Calculated properties

Task: estimate the r²SCAN result for LaRh2PtB2 [Cmmm].
Answer: energy of formation -0.7 eV per atom

Task: estimate the r²SCAN result for kyanite (Al2SiO5) [P-1].
Answer: energy of formation -3.2 eV per atom
In experiments on Al2SiO5 (P-1), the formation enthalpy is -617.4 kcal/mol, or -3.347 eV/atom (disthene (kyanite), 298 K).

Q: What does r²SCAN give for Nb8Ta4Hf2Sc [I4/m]?
A: The energy of formation is 0.1 eV per atom.

Task: estimate the r²SCAN result for GaZnDy [P-6m2].
Answer: energy of formation -0.7 eV per atom

Task: estimate the PBE0 result for ReCsO4 [F-43m].
Answer: energy of formation -1.8 eV per atom
In the lab, ReCsO4 (Pnma) shows a formation enthalpy of -1076 kJ/mol, or -1.859 eV/atom (298 K).

Task: estimate the HSE06+D3 result for Bi2OF4 [R-3m].
Answer: energy of formation -2.1 eV per atom

Q: What does r²SCAN give for LiAgIn2Te4 [P2221]?
A: The energy of formation is -0.6 eV per atom.

Task: estimate the r2SCAN+rVV10 result for W3Zr3Sb4Te10 [R3m].
Answer: energy of formation -0.4 eV per atom

Task: estimate the HSEsol result for CdZnP4 [Pc].
Answer: energy of formation -0.2 eV per atom

Q: What does r²SCAN give for Mo9Hf5N5 [P4/mmm]?
A: The energy of formation is -1.0 eV per atom.

Q: What does r²SCAN give for SnPd2Dy [Fm-3m]?
A: The energy of formation is -0.9 eV per atom.

Task: estimate the r²SCAN result for Cu3Ge15O26 [Pm].
Answer: energy of formation -1.6 eV per atom